Simulation summary

We ran r²SCAN+rVV10 on parallel bilayer MoSi$_2$N$_4$, AbBcBbA BcCaCcB → AbBcBbA CaAbAaC sliding (with -2% biaxial strain applied, stacking notation starts at the bottom, capitals mark anions) (remark: this method missed its lab check) and found that its shear domain wall width (Frenkel-Kontorova model) is 7.74 nm.

When a parallel GaSe bilayer along the AbbA BccB → AbbA CaaC sliding path (with -2% biaxial strain applied, stacking notation starts at the bottom, capitals mark anions) is calculated with rev-vdW-DF2 (remark: the same calculation in r2SCAN+rVV10 missed its lab check; sensitive to the choice of valence shells), the shear domain wall width (Frenkel-Kontorova model) is 4.54 nm.